Computed values

Q: What does hybrid DFT (HSE06) give for the neutral point defect Va$_{\mathrm{O}}$ (site 3 of 3) in Al$_4$VO$_7$ in #63 (24-atom cell)?
A: The theoretical largest gap near E$_F$ is 2.928 eV, the theoretical electronic gap between occupied and empty levels is 2.928 eV, the total magnetization of the cell is 6 μB and the maximum spin magnetic moment on a single atom is 2.452 μB.

Q: What does DFT (LDA) give for the (010) surface of Ag5Al in Cmmm (6.0 Å film)?
A: The average DOS within approximately ±0.2 eV of the Fermi level is 0.352 states/eV per atom.

Task: estimate the AM05 result for the point defect Pb$_{\mathrm{In}}$ (site 2 of 2) in In$_3$La$_9$N$_2$ in #164 (1 in 6) (remark: doubtful: it includes the strain energy of another functional's geometry).
Answer: substitution energy E$_{sub}$ -0.34 eV

Task: estimate the MS-B86bl result for the point defect Ir$_{\mathrm{Zr}}$ (8-fold site) in D88 Zr$_5$Si$_3$ (1 in 20).
Answer: average DOS within approximately ±0.4 eV of the Fermi level 0.575 states/eV per atom

Task: estimate the HISS result for N substituting for O (next to 2 Ca and 2 Hf) in orthorhombic CaHfO3 in Pnma (1 in 24).
Answer: theoretical electronic gap between occupied and empty levels 3.492 eV, total magnetization of the cell 1 μB and maximum spin magnetic moment on a single atom 0.732 μB

Q: What does DFT (PBEsol) give for the neutral point defect Vac$_{\mathrm{La}}$ in Rh$_2$LaP$_2$ in #154 (30-atom cell)?
A: The average DOS within approximately ±0.4 eV of the Fermi level is 0.493 states/eV per atom.

Task: estimate the HISS+SOC result for Sc$_2$AsSb(110) surface in #123 (11.2 Å film) (remark: doubtful).
Answer: theoretical band-gap energy 0.22 eV

Task: estimate the hybrid DFT (HSE06) result for In$_2$Co$_3$O$_8$(110) surface in #12 (4.9 Å film).
Answer: theoretical band-gap energy 1.36 eV

Task: estimate the DFT (r2SCAN) result for the point defect Bi$_{\mathrm{Nb}}$ in NbAlSr$_2$O$_6$ in #225 (1 in 4).
Answer: substitution energy E$_{sub}$ 8.27 eV

Q: What does DFT (PBEsol) give for the (001) surface of Pt3AgCu8 in C2/m (19.2 Å film)?
A: The average DOS within approximately ±0.2 eV of the Fermi level is 0.375 states/eV per atom.

Task: estimate the BEEF-vdW result for Al$_4$Co$_2$Ru$_3$Nb(110) surface in #99 (8.5 Å film).
Answer: average DOS within approximately ±0.2 eV of the Fermi level 0.754 states/eV per atom

Task: estimate the DFT (r2SCAN) result for the point defect Hf$_{\mathrm{Zr}}$ in FeMnZrP$_2$ in #119 (1 in 5).
Answer: average DOS within approximately ±0.4 eV of the Fermi level 0.526 states/eV per atom

Task: estimate the DFT (PBEsol) result for Zr substituting for Hf (8-fold site) in Hf5In3 in P63/mcm (1 in 20).
Answer: average DOS within approximately ±0.4 eV of the Fermi level 0.866 states/eV per atom

Q: What does hybrid DFT (HSE06) give for the (100) surface of CaInAs in P4/nmm (12.5 Å film) (remark: doubtful: it includes the strain energy of another functional's geometry)?
A: The surface energy is 0.76 J/m^2.

Q: What does PET-MAD-S 1.6 (machine-learned potential) give for the (11-20) surface of Hf4AuZnN2 in P-6m2 (4.8 Å film)?
A: The surface energy is 1.95 J/m^2.

Task: estimate the DFT (PBEsol) result for AlWV(11-20) surface in #156 (10.8 Å film).
Answer: surface energy 2.69 J/m^2

Q: What does r2SCAN+SOC give for Hf2GaAs3 in P-4m2?
A: The average DOS within approximately ±0.4 eV of the Fermi level is 0.331 states/eV per atom.

Task: estimate the rev-vdW-DF2 result for Ga$_2$S$_2$Se in #12.
Answer: average DOS within approximately ±0.4 eV of the Fermi level 0.231 states/eV per atom

Task: estimate the hybrid DFT (HSE06) result for MnSb$_4$Se$_7$ in #12 (remark: not the ground state).
Answer: theoretical largest gap near E$_F$ 0.778 eV, theoretical electronic gap between occupied and empty levels 0.778 eV and maximum spin magnetic moment on a single atom 4.583 μB

Q: What does vdW-DF3-opt2 give for trirutile Ta$_2$ZnO$_6$(100) surface (7.1 Å film)?
A: The electron affinity is 4.36 eV.

Q: What does hybrid DFT (HSE06) give for the point defect As$_{\mathrm{Pt}}$ in fluorite-type Al$_2$Pt (1 in 16)?
A: The average DOS within approximately ±0.4 eV of the Fermi level is 0.311 states/eV per atom.

Task: estimate the optB88-vdW result for Zr$_6$Hf$_3$N in #36.
Answer: theoretical band-gap energy 0.00 eV

Q: What does rev-vdW-DF2 give for the point defect Al$_{\mathrm{Ge}}$ (site 2 of 3) in SrBaGe$_3$ in #15 (1 in 18) (remark: doubtful: it includes the strain energy of another functional's geometry)?
A: The substitution energy E$_{sub}$ is 0.12 eV.

Q: What does rev-vdW-DF2 give for ZrSn2Te2Se4 in Cm?
A: The ΔH$_f$ is -0.53 eV atom⁻¹.

Q: What does DFT (PBEsol) give for RuPu(110) surface in #221 (9.4 Å film) (remark: doubtful)?
A: The ⟨d$_{NN}$⟩ is 2.752 Å, the extent of the slab's atomic coordinates along the surface normal is 7.258 Å and the shortest interatomic distance is 2.632 Å.

Task: estimate the DFT (LDA) result for Ge substituting for In (site 1 of 2) in InGaAlSb3 in P3m1 (1 in 6) (remark: doubtful: it includes the strain energy of another functional's geometry).
Answer: substitution energy E$_{sub}$ 0.79 eV

Task: estimate the r2SCAN+D3(BJ) result for Au substituting for Zn in Ti5ZnGa2 in C2/m (1 in 4).
Answer: substitution energy E$_{sub}$ -0.61 eV

Q: What does PET-OMAD-S (machine-learned potential) give for Ru$_2$WNbTa$_2$(100) surface in #65 (4.4 Å film)?
A: The surface energy is 2.50 J/m^2.

Q: What does PET-MAD-S 1.6 (machine-learned potential) give for PdGe$_3$P$_2$ in #1?
A: The incompressibility is 90 GPa.

Task: estimate the WC result for the point defect Cd$_{\mathrm{Mg}}$ in GaCu$_2$Y$_3$Mg$_3$ in #189 (1 in 9).
Answer: average DOS within approximately ±0.4 eV of the Fermi level 0.721 states/eV per atom

Q: What does DFT (LDA) give for the neutral point defect Vac$_{\mathrm{Ni}}$ (next to 2 In, 6 Ni, 2 Sb and 1 Sn) in SnIn$_2$Ni$_6$Sb in #25 (30-atom cell)?
A: The average DOS within approximately ±0.4 eV of the Fermi level is 0.624 states/eV per atom.

Q: What does r2SCAN+D3(BJ)-ATM give for V3AsN in Cmcm?
A: The average DOS within approximately ±0.2 eV of the Fermi level is 0.774 states/eV per atom.